At the r2SCAN with spin–orbit coupling level, V12CrGa3 (Pmmm, No. 47) shows an orbital moment μL of Cr for b-axis magnetisation of -0.014 μB. At the r2SCAN level, Nb12PtZn3 (Pmmm, No. 47) shows a Vzz at the Pt nucleus of 2.40 ×10²¹ V/m² and a Pt quadrupolar asymmetry parameter ηQ of 0.66. At the r2SCAN with spin–orbit coupling level, BaTiCuAs2 (I-4m2, No. 119) shows a μ_orb of Ba (spins ∥ c) of -0.002 μB, a μ_orb of Ba (spins ∥ a) of -0.003 μB and a μ_orb of Ti (spins ∥ a) of -0.031 μB. At the r2SCAN level, La2ZnGe (P21/m) shows a minimum zinc–germanium bond distance d_min of 2.62 angstrom and a minimum lanthanum–zinc bond distance d_min of 3.18 angstrom. According to r2SCAN with spin–orbit coupling, Nb2MnNi9 (P4/mmm, No. 123) has a MAE/V of -0.20 MJ/m³ and a MCA energy of -0.18 meV per magnetic atom. According to r2SCAN with HSE06 band edges, W on Nb's site in DyNbO4 (I41/a) (in the growth that favours it most) has an E_form (EF at midgap) of -0.95 eV. At the r2SCAN+rVV10 shifted to the HSE06 gap level, PbHSe (P2_1/c, No. 14) shows a direct-transition absorption coefficient α(589 nm) of 6.8 per μm. At the r2SCAN+rVV10 level, NbI3 (C2/c, No. 15) shows a conduction-band density-of-states effective mass of 10 m_0, an effective DOS Nc (T = 300 K) of 8.3e+20 per cm³, a CB1–CB2 separation within the CBM spin channel of 0.00 eV, a hole eff. mass of 0.84 m_0, a density-of-states mass md* for holes of 2.8 m_0 and an effective DOS Nv (T = 300 K) of 1.1e+20 per cm³. According to r2SCAN with spin–orbit coupling, Fe2Pd6B (Fm-3m) has a MAE/V of 0.81 MJ/m³ and a MCA energy of 0.32 meV per magnetic atom. At the r2SCAN with HSE06 band edges level, the PtSn2/In2AsP(001) contact (remark: this method failed its lab check) shows a barrier height ΦBn of 0.09 eV and a barrier height ΦBp of 0.66 eV. According to r2SCAN, the 193Ir Mössbauer parameters of Ir4Zn2SnGe (P4/mmm, No. 123) has an Ir quadrupole splitting of 1.85 mm/s, a Vzz at the Ir nucleus of 11.8 ×10²¹ V/m² and an Ir quadrupolar asymmetry parameter ηQ of 0.32. At the r2SCAN level, KH2PO3S (Cm, No. 8) shows a √⟨u²⟩ per Cartesian component for K at 0 K of 0.068 angstrom, a √⟨u²⟩ per Cartesian component for H at 0 K of 0.124 angstrom, a √⟨u²⟩ per Cartesian component for P at 0 K of 0.048 angstrom, a √⟨u²⟩ per Cartesian component for O at 0 K of 0.067 angstrom and a √⟨u²⟩ per Cartesian component for S at 0 K of 0.062 angstrom. According to r2SCAN+rVV10, monolayer MoO3 stacked on monolayer PtO2 has an interlayer distance d of 2.539 angstrom and an interfacial dipole of -0.018 eV. According to r2SCAN+rVV10, Cs2AgU3S8 (Cm) has a ⟨V_Bader⟩(Cs) of 39.0 Å³, a ⟨V_Bader⟩(Ag) of 20.3 Å³, a ⟨V_Bader⟩(U) of 19.2 Å³ and a ⟨V_Bader⟩(S) of 31.9 Å³. According to r2SCAN with spin–orbit coupling, CrRh12Pt3 (P4/mmm, No. 123) has a μ_orb of Cr (spins ∥ c) of 0.020 μB and a μ_orb of Cr (spins ∥ a) of 0.016 μB. At the r2SCAN level, ScRuIrIn (Pmmm, No. 47) shows a Vzz at the Ir nucleus of -13.9 ×10²¹ V/m², an Ir quadrupolar asymmetry parameter ηQ of 0.94, a magnitude of e²qQ/h at the Ir site of 275 MHz and a highest-frequency Ir NQR line of 156 MHz. At the r2SCAN+rVV10 and r2SCAN level, ZnGaAlTe3Se (P1, No. 1) shows a m* (hole polaron) of 0.56 m_0. At the r2SCAN with spin–orbit coupling level, WMo3Se8 (P-6m2, No. 187) (remark: The undoped crystal's own electrons and holes change the coefficient by 10 μV/K or more up to 10¹⁸ per cm³ at 900 K, and the second set's often at heavier doping and lower temperature too. Those values hang on the gap, and on giving electrons and holes the same relaxation time. r2SCAN usually makes a gap too narrow) shows an undoped a-axis Seebeck coefficient at 600 K of -57 μV/K, an undoped a-axis Seebeck coefficient at 900 K of -16 μV/K and an intrinsic Seebeck coefficient along the c axis at 600 K of -769 μV/K. According to r2SCAN, Ir2Te3 (R-3c, No. 167) has a Vzz at the Ir nucleus of 4.38 ×10²¹ V/m², an Ir quadrupolar asymmetry parameter ηQ of 0.00, a magnitude of e²qQ/h at the Ir site of 86.4 MHz and a highest-frequency Ir NQR line of 43.2 MHz. At the HSE06 level, V_Sr in Sr3Al3Ge2SbO14 (P321, No. 150) (remark: further charges may be stable) shows an E(0/2+) - E_VBM of 0.84 eV and an E_CBM - E(0/2+) of 4.62 eV. According to r2SCAN, Ta6MnAl (Pm-3) has a mean spins by Hirshfeld partitioning (Mn) of 2.83 μB. According to r2SCAN with spin–orbit coupling, Sn2VF6 (C2/c, No. 15) has a MAE/V of 0.023 MJ/m³ and a MCA energy of 0.020 meV per magnetic atom. According to r2SCAN with spin–orbit coupling, electron transport in InSb3S6 (P2_1/m, No. 11) has a max. power factor/τ (Seebeck magnitude ≥ 100 μV/K, T = 600 K) of 14 ×10¹⁰ W/(m K² s) and a max. power factor/τ (Seebeck magnitude ≥ 100 μV/K, T = 900 K) of 23 ×10¹⁰ W/(m K² s). According to r2SCAN+rVV10, LaO (I-43m, No. 217) has an enthalpy of formation of -3.02 eV atom⁻¹.